## α-GaN, F(N), charge +1, spin 1/2, about Cs symmetry, nucleus: Ga with 4 N at 1.94 to 1.95 Å, 3.13 Å from the atom with the most spin, mean of 2 alike
PBEsol on HSE06 geometries results
remark: this charge is never the stable one
⁶⁹Ga quadrupolar coupling constant C_Q: -3.50 MHz
atomic spin population (Voronoi partitioning): 0.009 electrons